DFT results

crystal & symmetry & case & theory & remark & work function Φ [eV] \\
\hline
BaCuSi & P4/nmm & (100) surface, 8.3 Å film & HSE12+SOC & doubtful & 2.74 \\
(110) orthorhombic La$_4$As$_2$TeS surface & Imma, #74 & 9.2-Å-thick slab & DFT (PBEsol) & - & 2.98 \\
MnAs2F12 & - & neutral F vacancy (site 5 of 6) in a sheet, 45-atom cell & DFT (PBEsol) & doubtful & 7.23 \\
(001) tetragonal Mo$_2$Ta$_5$ surface & I4/mmm, #139 & 11.4-Å-thick slab & DFT (PBEsol) & - & 4.16 \\
SnZnCa & - & (001) thin film, ≈8-Å-thick layer, indices in the ordered crystal's lattice basis & DFT (r2SCAN) & - & 2.72 \\
Mn$_2$CaNP & - & (100) thin film, about 7 Å thick, orientation given in the ordered crystal's axes, with zinc in place of the outermost manganese & hybrid DFT (HSE06) & doubtful & 4.01 \\
(001) tetragonal In$_5$ZnRh$_2$ surface & P4$_2$/m, #84 & 7.1-Å-thick slab & hybrid DFT (HSE06) & - & 4.15 \\
(010) monoclinic PbLi$_2$Rb$_2$O$_4$ surface & C2/m, #12 & 5.1-Å-thick slab & EV93 & - & 3.07 \\